PdNi7Si4 (space group P-3m1, no. 164), at 5 GPa by MS2 → density of states within about 0.4 eV of the Fermi energy 0.458 states/eV per atom